At the ωB97M(2)//PBE0-D3(BJ) level, the gas-phase reaction (CH3)3CNH2 → CH3C(CH3)NH2 + CH3 shows a reaction enthalpy at 298 K of 349.3 kJ/mol.
At the PW6B95-D3(BJ)//ωB97X-D3(BJ) level, the gas-phase oxidative addition of NH3 to RuCl2(CO)2 to form RuH(NH2)Cl2(CO)2 (remark: the same calculation in ωB97M-V missed its lab check on transition metals' reaction enthalpies) shows an enthalpy of reaction at 298 K of 65.5 kJ/mol.
According to r²SCAN-D4//ωB97X-D3(BJ), the gas-phase addition reaction of MoO2Br2 with HI giving MoO(OH)Br2I (remark: not checked against measurements) has an enthalpy of reaction at 298 K of 1.0 kJ/mol.
According to ωB97M-V//ωB97X-D3(BJ), the gas-phase abstraction Mo(PhEt)2 + OH → Mo(cyclo[C(CHCH3)CHCHCHCHCH])(PhEt) + H2O (PhEt: ethylbenzene) (remark: this method missed its lab check on transition metals' reaction enthalpies) has an enthalpy of reaction at 298 K of -120.8 kJ/mol, a Gibbs free energy change for the reaction at 100 °C and 1 bar of -129.5 kJ/mol, a Gibbs free energy change for the reaction at 200 °C and 1 bar of -132.0 kJ/mol, a Gibbs free energy change for the reaction at 300 °C and 1 bar of -134.7 kJ/mol and a Gibbs free energy change for the reaction at 400 °C and 1 bar of -137.3 kJ/mol.
At the ωB97M-V//PBE0-D3(BJ) level, the gas-phase reaction cyclo[C(CHCH3)CHCHCHCH] → cyclo[C(CHCH2)CHCHCHCH] + H shows a reaction enthalpy at 298 K of 330.6 kJ/mol.
According to r²SCAN-D4//PBE0-D3(BJ), the gas-phase reaction HfEt(OMe)3 → HfH(OMe)3 + C2H4 (remark: not checked against measurements) has a reaction enthalpy at 298 K of 124.2 kJ/mol.
According to ωB97M-V//ωB97X-D3(BJ), the gas-phase reaction NH3 + cyclo[OSiH2OSiH2OSiH2OSiH2] → NH2SiH2OSiH2OSiH2OSiH2OH (second reactant: a molecular model of a siloxane ring of four Si; surface modeled: silica) (remark: not checked against measurements) has an enthalpy of reaction at 298 K of 37.0 kJ/mol, a Gibbs free energy change for the reaction at 100 °C and 1 bar of 84.2 kJ/mol, a Gibbs free energy change for the reaction at 200 °C and 1 bar of 96.6 kJ/mol, a Gibbs free energy change for the reaction at 300 °C and 1 bar of 108.6 kJ/mol and a Gibbs free energy change for the reaction at 400 °C and 1 bar of 120.3 kJ/mol.
At the PBE0-D3(BJ) level, the gas-phase reaction WOF4 → WF4 + O (remark: not checked against measurements) shows a reaction enthalpy at 298 K of 687.9 kJ/mol and a ΔrS at 298 K, 1 bar of 152 J/(mol K).
At the r²SCAN-D4//PBE0-D3(BJ) level, the gas-phase reaction Mo(OEt)5 → Mo(OH)(OEt)4 + C2H4 (remark: not checked against measurements) shows a reaction enthalpy at 298 K of 67.4 kJ/mol.
According to PW6B95-D3(BJ)//ωB97X-D3(BJ), the gas-phase ligand exchange MoCl5 + BH3 → MoHCl4 + BH2Cl (remark: not checked against measurements) has an enthalpy of reaction at 298 K of -41.0 kJ/mol.
At the r²SCAN-D4//ωB97X-D3(BJ) level, the gas-phase abstraction Pt(CH3)3Cp + H → Pt(CH2)(CH3)2Cp + H2 (remark: the same calculation in ωB97M-V missed its lab check on transition metals' reaction enthalpies) shows an enthalpy of reaction at 298 K of -33.4 kJ/mol.
At the rev-vdW-DF2//PBE0-D3(BJ) level, the gas-phase reaction BH2N(C(CH3)(NCH(CH3)2))(CH(CH3)2) → BH2N(C(CH3)(NCH(CH3)2))(CHCH3) + CH3 (remark: not checked against measurements) shows a reaction enthalpy at 298 K of 301.1 kJ/mol.
According to PW6B95-D3(BJ)//ωB97X-D3(BJ), the gas-phase ligand exchange NbF5 + AlI3 → NbF4I + AlFI2 (remark: not checked against measurements) has an enthalpy of reaction at 298 K of 6.8 kJ/mol.
According to CCSD(T)//PBE0-D3(BJ), the gas-phase reaction BCl2(OEt) → BCl2(OH) + C2H4 (remark: not checked against measurements) has a reaction enthalpy at 298 K of 59.5 kJ/mol.
At the PW6B95-D3(BJ)//ωB97X-D3(BJ) level, the gas-phase oxidative addition Ir(C2H4)(acac) + H2 → IrH2(C2H4)(acac) (acac: acetylacetonate) (remark: the same calculation in ωB97M-V missed its lab check on transition metals' reaction enthalpies) shows an enthalpy of reaction at 298 K of -164.3 kJ/mol.
According to r²SCAN-D4//PBE0-D3(BJ), the gas-phase reaction Al(N(CH3)2)2(hfac) → Al(CH3NCH2)(hfac) + HN(CH3)2 (hfac: hexafluoroacetylacetonate) (remark: not checked against measurements) has a reaction enthalpy at 298 K of 287.7 kJ/mol.
At the rev-vdW-DF2//PBE0-D3(BJ) level, the gas-phase reaction Al(CH3CH(CH2)CH3)2Cl → Al(CH3CH(CH2)CH3)Cl + CH3CH(CH2)CH3 (remark: not checked against measurements) shows a reaction enthalpy at 298 K of 304.4 kJ/mol.
According to r²SCAN-D4//PBE0-D3(BJ), the gas-phase reaction SiMe2(OMe)2 + HF → SiMeF(OMe)2 + CH4 has a reaction enthalpy at 298 K of -161.9 kJ/mol.
According to ωB97M(2)//PBE0-D3(BJ), the gas-phase reaction GaMe2(OEt) → GaHMe2 + MeCHO (remark: not checked against measurements) has a reaction enthalpy at 298 K of 133.7 kJ/mol.
At the ωB97M-V//PBE0-D3(BJ) level, the gas-phase reaction SiCl3OCH(CH3)2 → SiCl3OC(CH3)2 + H (remark: not checked against measurements) shows a reaction enthalpy at 298 K of 400.5 kJ/mol.
At the PBE0-D3(BJ) level, the gas-phase reaction Mg(thd)2 + H2O → Mg(OH)(thd) + Hthd (thd: 2,2,6,6-tetramethyl-3,5-heptanedionato) (remark: not checked against measurements) shows a reaction enthalpy at 298 K of 136.9 kJ/mol and a molar reaction entropy Δ_rS_m at 298 K and 1 bar of 68 J/(mol K).
According to rev-vdW-DF2//PBE0-D3(BJ), the gas-phase reaction Cu(acac)2 → Cu(acac) + acac (acac: acetylacetonate) (remark: not checked against measurements) has a reaction enthalpy at 298 K of 288.9 kJ/mol.
According to RPBE//PBE0-D3(BJ), the gas-phase reaction Al(C2H5)2(EtCp) → Al(EtCp) + CH3CH2CH2CH3 (remark: not checked against measurements) has a reaction enthalpy at 298 K of -23.1 kJ/mol.
According to ωB97M-V//ωB97X-D3(BJ), the gas-phase reaction SiCl3(CH2CH2CH3) + SiF(OSiH3)3 → SiFCl2(CH2CH2CH3) + SiCl(OSiH3)3 (second reactant: a molecular model of a fluoride; surface modeled: silica) (remark: not checked against measurements) has an enthalpy of reaction at 298 K of 2.6 kJ/mol, a Gibbs free energy change for the reaction at 100 °C and 1 bar of -6.4 kJ/mol, a Gibbs free energy change for the reaction at 200 °C and 1 bar of -8.3 kJ/mol, a Gibbs free energy change for the reaction at 300 °C and 1 bar of -10.1 kJ/mol and a Gibbs free energy change for the reaction at 400 °C and 1 bar of -11.8 kJ/mol.